LDA predicts that Tl4O3 in P21/m has a hole eff. mass (directional harmonic avg.) of 0.616 m₀.
LAK gives a sheet of W2Se3Te in C2/m, #12 (layer number N = 1) a hole eff. mass (directional harmonic avg.) of 0.425 m₀.